Calculated properties

compound  symmetry  system  functional  remark  result
O$_{5}$TiTm$_{2}$  Pnma  Fe$_\text{i}$  the study of a defect in HSE06 (with r²SCAN's lattice and size correction)  4f levels left out  E$_{C}$ − E$_{D}$ (HSE06) 1.01 eV; HSE06 ionization energy of the deepest defect level, measured from the nearer band edge 2.33 eV
CGaNb$_{2}$ MAX phase  -  isolated Mn solute atom  r2SCAN  -  enthalpy of dissolution per Mn atom 0.49 eV; solution enthalpy ΔH$_{sol}$ of Mn at the solid solubility limit 0.58 eV; lattice volume change per dissolved manganese atom -0.6 Å³
B$_{3}$V$_{2}$  Cmcm  non-spin-polarized  r2SCAN  -  density ρ 5.42 g cm⁻³; cohesive energy of the solid 6.43 eV per atom; density of states at the Fermi energy 0.387 per eV per atom
Sr2PdCu  P21/m  -  r²SCAN+rVV10  -  volume per atom 27 Å³/atom
eta-Ta2N3  Pnma  -  r2SCAN  -  formation energy from the elements -1.2 eV per atom
Ga$_{7}$Se$_{20}$Y (001) surface  Cm  -  r²SCAN+rVV10  -  surface formation energy 0.2 J m-2
Sr2MgWO6  I4/m  -  HSE06  -  volume per atom 12 Å³/atom
Ga$_{6}$O$_{13}$Sr$_{4}$  Iba2  -  a search for surface states (r²SCAN)  -  calculated surface electronic gap from a semilocal exchange-correlation functional 2.16 eV
Ca$_{2}$Rh$_{3}$Si$_{5}$ (20$\bar{1}$) surface  C2/c  -  r2SCAN  -  WF 4.0 eV
CsHoS$_{2}$  R$\bar{3}$m  -  r²SCAN+rVV10  -  formation energy from the elements -2.2 eV per atom
Ca2CoSi2O7  P-421m  -  r2SCAN  -  density ρ 3.34 g cm⁻³; E$_{hull}$ (compound itself excluded from the hull) 38 meV atom⁻¹; cohesive energy of the solid 6.07 eV per atom
Au$_{3}$Pb$_{2}$ (0001) surface  P$\bar{3}$m1  -  r²SCAN+rVV10  -  WF 3.8 eV
Cu$_{6}$Se$_{8}$TiV (100) surface  F$\bar{4}$3m  -  RPBE  relaxed again to a volume 9% larger than its try's  DFT (RPBE) adsorption energy for H* 0.31 eV; OH adsorption energy (RPBE) 0.62 eV; RPBE adsorption energy of H relative to that of OH -0.31 eV
As$_{3}$Cd$_{2}$PSi$_{2}$  C2  -  r²SCAN+rVV10  -  E$_{form}$ of the lowest-energy stoichiometric antisite pair 1.76 eV
N$_{3}$Sc$_{3}$Zr  I$\bar{4}$3m  N$_\text{i}$  r2SCAN  -  interstitial nitrogen binding energy 4.53 eV; relaxation volume Ω$_{rel}$ of an interstitial nitrogen atom -0.9 Å³; total magnetic moment of the cell with one extra N atom relative to the pristine cell 0.00 μB
AgSbSe2  Pnma  (102) surface  r²SCAN+rVV10  perhaps lowered by a distortion  surface formation energy 0.4 J m-2